Task: estimate the RPBE//rev-vdW-DF2 result for the reaction CpH* → (Cp)* + H* on Si-terminated HfSi(210) (axes b < c < a) (remark: not checked against measurements).
Answer: ΔE_rxn (species adsorbed separately) -0.77 eV

Q: What does rev-vdW-DF2//r2SCAN+rVV10 give for the reaction SiH2Cl2 → SiH2Cl* + Cl* (dissociative adsorption) on bare Pt(111) facet (lateral cell area of 1.07 nm²) (remark: not checked against measurements; its electronic state is in doubt)?
A: The product energy referenced to the separated reactants is -1.15 eV.

Task: estimate the optB88-vdW//rev-vdW-DF2 result for the surface reaction CH₃NCH₂_ads → CH₃NCH_ads + H_ads on RuAl(110), Al/Ru termination (remark: not checked against measurements).
Answer: ΔE_rxn (species adsorbed separately) -0.56 eV

Task: estimate the rev-vdW-DF2 result for *CCCHCHCO → *CCHCHCC + *O over Rh(100) (remark: not checked against measurements).
Answer: ΔE_rxn (species adsorbed separately) 0.48 eV

Task: estimate the ωB97M-V//r2SCAN+rVV10 result for the reaction O-H* + SiH(NMe2)3 → O-SiH(NMe2)2* + HNMe2 (first ligand exchange) on hydroxylated α-Al₂O₃(0001) with 15.3 bridging OH/nm² (lateral cell area of 1.37 nm²) (remark: not checked against measurements).
Answer: reaction energy from separated reactants to separated products, best site found -1.07 eV

Task: estimate the rev-vdW-DF2//r2SCAN+rVV10 result for the reaction Br* + H* → HBr(g) (recombinative desorption) at the two atoms of the upper terrace's last dimer (Si-Br and Ge-H) on otherwise H-covered Si(001)-2×1 with rebonded SB steps (4.73 nm² cell) (remark: not checked against measurements).
Answer: energy of reaction to the separated products 2.40 eV

Task: estimate the r2SCAN+rVV10//rev-vdW-DF2 result for Si₂H₆* + Br* → SiH₃SiH₂* + HBr* on Mo(321) predosed to 6.3 Br per nm² (lateral cell area: 1.11 nm²) (remark: not checked against measurements; an adsorbed state may be short-lived; it may split as it lands; the layer rearranges into a higher form than its reference, and a lower one may exist).
Answer: ΔE_rxn (species adsorbed separately) 0.89 eV

Task: estimate the RPBE//rev-vdW-DF2 result for the reaction SiH3CH3* → SiH2CH3* + H* on Co/Si-terminated CoSi(100) precovered with 13.7 Si per nm² (1.17 nm² cell) (remark: not checked against measurements).
Answer: ΔE_rxn (species adsorbed separately) -1.23 eV

Task: estimate the optB88-vdW//rev-vdW-DF2 result for the reaction CH3CCH* → CH2CCH* + H* on Al-terminated NiAl(100) (remark: not checked against measurements).
Answer: ΔE_rxn (species adsorbed separately) -0.27 eV

Task: estimate the ωB97M-V//r2SCAN+rVV10 result for the reaction H* + H* → H2(g) (recombinative desorption) at two top atoms that face each other across a trough (Al-H and N-H) on AlN (101̄0) surface, otherwise clean (lateral cell area of 1.23 nm²) (remark: not checked against measurements).
Answer: energy of reaction to the separated products 1.41 eV, ΔE_rxn (adsorbed products, before desorption) 1.15 eV and ΔE_des of the gaseous product 0.26 eV

Task: estimate the r2SCAN+rVV10 result for the reaction SiH2CH3* + H* → SiH2* + CH4(g) (elimination from an adsorbed fragment; the group's CH3 leaves with the other site's H) at the two atoms of one dimer (Ge-SiH2CH3 and Ge-H) on otherwise H-covered Ge(001)-2×1 (2.56 nm² cell) (remark: not checked against measurements; the path's product lies well above the lowest).
Answer: energy of reaction to the separated products 1.62 eV, ΔE_rxn (adsorbed products, before desorption) 1.50 eV and ΔE_des of the gaseous product 0.11 eV

Task: estimate the r2SCAN+rVV10 result for the etch step (*Si)2(*SiH)SiH + OH(g) → (*Si)2(*SiH)Si• + H2O(g) (OH• taking H) on silicon (100) surface in the 2×1 reconstruction with one hydrogen atom at each end of every dimer (1.18 nm² slab model) (remark: not checked against measurements).
Answer: reaction energy ΔEr (free reactants → free products) -1.75 eV, energy of reaction from infinitely separated reactants to surface-bound products prior to desorption -2.01 eV and E_des of the gaseous product 0.26 eV